DFT results

a mean-field microkinetic model on RPBE//rev-vdW-DF2 (worse than guessing on published processes) gives the Mo(acac)3–CH3CH2I–H2 thermal ALD process for Mo on Mo(110) (doses: 10 Pa for 2 s then 100 Pa for 10 s then 100 Pa for 10 s, with 5 s purges, acac: acetylacetonate) (remark: this model missed its lab check; the precursor already loosens a ligand as it lands; the model has no sink for the precursor's carbon, so any that stays limits growth; no growth of Mo, with solid Mo2C favoured; that may be false, as this functional puts deposition too far uphill) a net growth per cycle (GPC) of Mo at 100 °C of 0.00 atoms/nm² and a net growth per cycle (GPC) of Mo at 400 °C of 0.00 atoms/nm².